## uncovered (100) face of Si0.5Ge0.5, reconstructed into asymmetric dimers with primitive (2×2) periodicity, surface Ge atom (bonded to 3 Si, and to Hf of the adsorbate; 0.3 Å below the adsorbate-free surface's top heavy atom) beside intact adsorbed Hf(NMe2)4, coverage 0.82 per nm²
r²SCAN ΔSCF on r²SCAN+rVV10 geometries results
remark: its lab check passed, but had no case like this; one random arrangement of the alloy; a 3p hole stands in for the 3d one; a bond of the surface opens
Ge 3d5/2 core ionization energy (relative to the vacuum level of the surface with no adsorbate, calibrated using one experimental peak): 33.24 eV
Ge 3d5/2 chemical shift referenced to the substrate's own Ge 3d5/2 line: -0.68 eV
initial-state component of the Ge 3d5/2 binding energy shift with respect to the substrate line: -0.71 eV
core-hole screening contribution to the Ge 3d5/2 BE shift relative to the substrate signal: 0.03 eV

## unpassivated germanium (100) in the p(2×2) tilted-dimer structure, surface Ge atom (bonded to 4 Ge, and to Al of the adsorbate; 1.6 Å below the adsorbate-free surface's top heavy atom) beside intact adsorbed AlMe3, coverage 0.78 per nm²
PBEsol ΔSCF on r²SCAN+rVV10 geometries results
remark: its lab check passed, but had no case like this; a 3p hole stands in for the 3d one; at best metastable, as a reacted form is lower
Ge 3d5/2 core ionization energy (relative to the vacuum level of the surface with no adsorbate, calibrated using one experimental peak): 34.00 eV
Ge 3d5/2 chemical shift referenced to the substrate's own Ge 3d5/2 line: 0.18 eV